Calculated properties

formula, space group, method, result
K3Sm3HfS8, R-3m, r2SCAN+rVV10, energy offset between the first and second valence bands 0.00 eV
Nb6IrAu, Pm-3, r2SCAN, N(EF) 0.81 per eV per atom
La2Y3ScTe6, C2/m, r2SCAN+rVV10, N(EF) 0.65 per eV per atom
Sc2Ir3Si, P6_3/mmc, r2SCAN, λ at the reflectance dip 520 nm; reflectivity at the dip 49 %